DFT results

Crystal  System  Functional  d_Cl-Sn (new bond, product) [Å]
(001) SnF4  ligand transfer F* + AlCl2(CH3) → Cl* + AlFCl(CH3), which hands Cl to a top Sn atom (originally bonded to 6 F), simulation cell with a 1.65 nm² cross-section parallel to the surface  r²SCAN+rVV10  2.27